[PBEsol] TiCu2 (P6/mmm): elastic constant C13 = 82.99 GPa, elastic constant C33 = 259.0 GPa, elastic constant C44 = 43.51 GPa, Drude plasma energy (mean over directions) = 5.140 eV, Drude plasma energy (in the basal plane) = 4.556 eV, Drude plasma energy (along c) = 6.144 eV
[PBEsol] CsKRb2Te2 (P-3m1): elastic constant C13 = 5.58 GPa, elastic constant C33 = 16.87 GPa, elastic constant C44 = 8.14 GPa, Poisson's ratio (Hill average) = 0.310, longitudinal speed of sound in a polycrystal = 2.339 km/s, transverse speed of sound in a polycrystal = 1.227 km/s
[PBEsol] RbSnP (P3m1): elastic constant C13 = 15.44 GPa, elastic constant C33 = 46.42 GPa, elastic constant C44 = 14.10 GPa, Poisson's ratio (Hill average) = 0.261, longitudinal speed of sound in a polycrystal = 3.519 km/s, transverse speed of sound in a polycrystal = 2.000 km/s
[PBEsol] CsAgMgTe2 (I-4m2): elastic constant C13 = 13.91 GPa, elastic constant C33 = 32.28 GPa, elastic constant C44 = 11.86 GPa, longitudinal speed of sound in a polycrystal = 2.721 km/s
[PBEsol] BaRh2Sb (R-3m): elastic constant C13 = 30.76 GPa, elastic constant C33 = 90.53 GPa, elastic constant C44 = 11.80 GPa, Drude plasma energy (mean over directions) = 3.596 eV, Drude plasma energy (in the basal plane) = 4.221 eV, Drude plasma energy (along c) = 1.781 eV
[HSE06] NiAuAgIn (I-4m2): elastic constant C13 = 119.0 GPa, elastic constant C33 = 147.8 GPa, elastic constant C44 = 50.15 GPa, Poisson's ratio (Hill average) = 0.406, longitudinal speed of sound in a polycrystal = 3.595 km/s, transverse speed of sound in a polycrystal = 1.427 km/s
[BEEF-vdW] AgTaCl6 (R-3): elastic constant C13 = 10.38 GPa, elastic constant C33 = 32.40 GPa, elastic constant C44 = 4.72 GPa, Poisson's ratio (Hill average) = 0.333, longitudinal speed of sound in a polycrystal = 2.498 km/s, transverse speed of sound in a polycrystal = 1.250 km/s
[PBEsol] InBN2 (P-4m2): elastic constant C13 = 155.2 GPa, elastic constant C33 = 429.4 GPa, elastic constant C44 = 119.3 GPa, Poisson's ratio (Hill average) = 0.278, longitudinal speed of sound in a polycrystal = 7.594 km/s, transverse speed of sound in a polycrystal = 4.209 km/s
[PBEsol] WRh2Al (P4/mmm): elastic constant C13 = 189.0 GPa, elastic constant C33 = 378.3 GPa, elastic constant C44 = 178.6 GPa, Poisson's ratio (Hill average) = 0.262, longitudinal speed of sound in a polycrystal = 6.056 km/s, transverse speed of sound in a polycrystal = 3.441 km/s
[HSE06] TiSi2C3 (P3m1): elastic constant C13 = 91.87 GPa, elastic constant C33 = 451.7 GPa, elastic constant C44 = 41.76 GPa, Poisson's ratio (Hill average) = 0.306
[LDA] CaPbTe2 (R-3m): elastic constant C13 = 36.67 GPa, elastic constant C33 = 69.96 GPa, elastic constant C44 = 41.02 GPa, Poisson's ratio (Hill average) = 0.265, longitudinal speed of sound in a polycrystal = 3.488 km/s, transverse speed of sound in a polycrystal = 1.971 km/s
[PBEsol] NbPt (P4/mmm): elastic constant C13 = 187.5 GPa, elastic constant C33 = 438.6 GPa, elastic constant C44 = 170.3 GPa, Poisson's ratio (Hill average) = 0.287, longitudinal speed of sound in a polycrystal = 5.331 km/s, transverse speed of sound in a polycrystal = 2.916 km/s
[optB88-vdW] Au3Zn (P-6m2): elastic constant C13 = 124.8 GPa, elastic constant C33 = 228.5 GPa, elastic constant C44 = 42.02 GPa, Poisson's ratio (Hill average) = 0.397, longitudinal speed of sound in a polycrystal = 3.535 km/s, transverse speed of sound in a polycrystal = 1.462 km/s
[PBEsol] LiScTe2 (P-3m1): elastic constant C13 = 18.71 GPa, elastic constant C33 = 62.81 GPa, elastic constant C44 = 28.04 GPa, Poisson's ratio (Hill average) = 0.215, longitudinal speed of sound in a polycrystal = 3.811 km/s, transverse speed of sound in a polycrystal = 2.296 km/s
[LDA] Rb3AuI2 (I4/mmm): elastic constant C13 = 2.94 GPa, elastic constant C33 = 37.76 GPa, elastic constant C44 = 2.49 GPa, Poisson's ratio (Hill average) = 0.316, longitudinal speed of sound in a polycrystal = 2.220 km/s, transverse speed of sound in a polycrystal = 1.151 km/s
[PBEsol] MnCo2FeN (P4/mmm): elastic constant C13 = 131.0 GPa, elastic constant C33 = 478.8 GPa, elastic constant C44 = 105.8 GPa, largest spin moment on one atom = 3.022 μB, Poisson's ratio (Hill average) = 0.278, longitudinal speed of sound in a polycrystal = 7.118 km/s
[PBEsol] AgGaGeSe4 (I-4): elastic constant C13 = 30.94 GPa, elastic constant C33 = 55.99 GPa, elastic constant C44 = 28.35 GPa, Poisson's ratio (Hill average) = 0.268, longitudinal speed of sound in a polycrystal = 3.371 km/s, transverse speed of sound in a polycrystal = 1.898 km/s
[PBEsol] HfPd2Ag (I4/mmm): elastic constant C13 = 146.7 GPa, elastic constant C33 = 264.6 GPa, elastic constant C44 = 95.11 GPa, Poisson's ratio (Hill average) = 0.320, longitudinal speed of sound in a polycrystal = 4.644 km/s, transverse speed of sound in a polycrystal = 2.389 km/s
[HISS+SOC] Ag2ZnI4 (I-4): elastic constant C13 = 9.59 GPa, elastic constant C33 = 16.29 GPa, elastic constant C44 = 8.02 GPa, Poisson's ratio (Hill average) = 0.288, longitudinal speed of sound in a polycrystal = 2.078 km/s, transverse speed of sound in a polycrystal = 1.134 km/s
[HSE06] Zr2CO (R-3m): elastic constant C13 = 126.9 GPa, elastic constant C33 = 343.1 GPa, elastic constant C44 = 129.1 GPa, Poisson's ratio (Hill average) = 0.255, longitudinal speed of sound in a polycrystal = 7.375 km/s, transverse speed of sound in a polycrystal = 4.231 km/s
[PBEsol] LaPbO2Br (I4mm): elastic constant C13 = 17.08 GPa, elastic constant C33 = 27.46 GPa, elastic constant C44 = 14.98 GPa, Poisson's ratio (Hill average) = 0.238, longitudinal speed of sound in a polycrystal = 2.994 km/s, transverse speed of sound in a polycrystal = 1.756 km/s
[optB88-vdW] BaSrBiI (R3m): elastic constant C13 = 15.21 GPa, elastic constant C33 = 30.03 GPa, elastic constant C44 = 15.01 GPa, Poisson's ratio (Hill average) = 0.256, longitudinal speed of sound in a polycrystal = 2.766 km/s, transverse speed of sound in a polycrystal = 1.585 km/s
[HISS] NiCuBi2 (P-3m1): elastic constant C13 = 59.57 GPa, elastic constant C33 = 124.0 GPa, elastic constant C44 = 39.41 GPa, Poisson's ratio (Hill average) = 0.321, longitudinal speed of sound in a polycrystal = 3.451 km/s, transverse speed of sound in a polycrystal = 1.771 km/s
[PBEsol] Ca4MgSe5 (R-3m): elastic constant C13 = 34.83 GPa, elastic constant C33 = 93.87 GPa, elastic constant C44 = 40.70 GPa, Poisson's ratio (Hill average) = 0.237, longitudinal speed of sound in a polycrystal = 5.028 km/s, transverse speed of sound in a polycrystal = 2.953 km/s
[PBEsol] Y2CuSn (P4/mmm): elastic constant C13 = 66.15 GPa, elastic constant C33 = 91.92 GPa, elastic constant C44 = 44.43 GPa, Drude plasma energy (mean over directions) = 3.486 eV, Drude plasma energy (in the basal plane) = 3.623 eV, Drude plasma energy (along c) = 3.194 eV
[PBEsol] HfZrAu2 (P4mm): elastic constant C13 = 119.3 GPa, elastic constant C33 = 221.8 GPa, elastic constant C44 = 86.88 GPa, Poisson's ratio (Hill average) = 0.307, longitudinal speed of sound in a polycrystal = 4.073 km/s, transverse speed of sound in a polycrystal = 2.150 km/s
[HSE06] Mg2Y (P6/mmm): elastic constant C13 = 22.51 GPa, elastic constant C33 = 52.14 GPa, elastic constant C44 = 21.50 GPa, Poisson's ratio (Hill average) = 0.222, longitudinal speed of sound in a polycrystal = 5.129 km/s, transverse speed of sound in a polycrystal = 3.066 km/s
[HSE06] NbZrCu2 (P4mm): elastic constant C13 = 123.3 GPa, elastic constant C33 = 201.3 GPa, elastic constant C44 = 74.43 GPa, Poisson's ratio (Hill average) = 0.333, longitudinal speed of sound in a polycrystal = 5.230 km/s, transverse speed of sound in a polycrystal = 2.616 km/s
[optB88-vdW] Mo3In (P4/mmm): elastic constant C13 = 133.3 GPa, elastic constant C33 = 192.6 GPa, elastic constant C44 = 93.11 GPa, Poisson's ratio (Hill average) = 0.320, longitudinal speed of sound in a polycrystal = 5.117 km/s, transverse speed of sound in a polycrystal = 2.633 km/s
[PBEsol] Pd2InAl (P4/mmm): elastic constant C13 = 125.3 GPa, elastic constant C33 = 188.3 GPa, elastic constant C44 = 60.29 GPa, Poisson's ratio (Hill average) = 0.360, longitudinal speed of sound in a polycrystal = 4.712 km/s, transverse speed of sound in a polycrystal = 2.206 km/s
[PBEsol] Cd5MgSSe5 (R3): elastic constant C13 = 38.07 GPa, elastic constant C33 = 82.40 GPa, elastic constant C44 = 13.10 GPa, Poisson's ratio (Hill average) = 0.368, longitudinal speed of sound in a polycrystal = 3.751 km/s, transverse speed of sound in a polycrystal = 1.714 km/s
[PBEsol] Be2SrAs2 (P-3m1): elastic constant C13 = 34.44 GPa, elastic constant C33 = 150.2 GPa, elastic constant C44 = 29.04 GPa, Poisson's ratio (Hill average) = 0.255, longitudinal speed of sound in a polycrystal = 5.263 km/s, transverse speed of sound in a polycrystal = 3.019 km/s